Crystal & Space group & Theory & Remark & Top optical phonon [cm-1] \\
\hline
CdHg2S3TeZn & Amm2, no. 38 & GGA-PBEsol & without LO-TO splitting & 286 \\